SnTi3H in #221, V_H×, 35-atom host supercell
functional: PBEsol+DMFT
largest lasting magnetic moment of any d shell in the paramagnetic regime: 0.368 μ_B
max. instantaneous d moment: 1.683 μ_B

Hf2Ti2Cr3N7 in R3m, As substituting for N (site 6 of 7), 4.76% As
functional: PBEsol+DMFT
largest lasting magnetic moment of any d shell in the paramagnetic regime: 2.194 μ_B
max. instantaneous d moment: 2.617 μ_B

Ta2WVS8 in P-6m2, Nb substituting for Ta, 1 in 6
functional: PBEsol+DMFT
largest lasting magnetic moment of any d shell in the paramagnetic regime: 0.543 μ_B
max. instantaneous d moment: 1.824 μ_B

CoPt5Ni4 in P4/mmm
functional: PBEsol+DMFT
largest lasting magnetic moment of any d shell in the paramagnetic regime: 1.250 μ_B
max. instantaneous d moment: 1.784 μ_B